We ran PBEsol on ZrTiCuIn (No. 99) and found that its formation energy is -0.19 eV atom⁻¹.
When CsRbCa₂Sb₂ (No. 99) is calculated with LDA, the average electron effective mass is 0.55 m0.
We ran PET-MAD-S 1.6 (machine-learned potential) on ScGaAl₂N₄ (No. 99) and found that its elastic stiffness coefficient c44 is 209.8 GPa, its Hill-averaged Poisson ratio is 0.203, its longitudinal wave speed cL in a polycrystal is 9.614 km s⁻¹, its polycrystalline transverse sound velocity is 5.866 km s⁻¹ and its Debye temperature (elastic) is 914.6 K.
When ordered Hf₀.₅Zr₀.₅O₂ (No. 7) (-0.5% biaxial strain in the (001) plane) is calculated with PBEsol, the εs is 23.6. As measured, Hf0.5Zr0.5O2 (alloy) has a static permittivity of 61 (10 nm film, 1 kHz, zero bias, oxygen-deficient (0.1 s ozone dose), mixed orthorhombic/tetragonal, small-signal capacitance).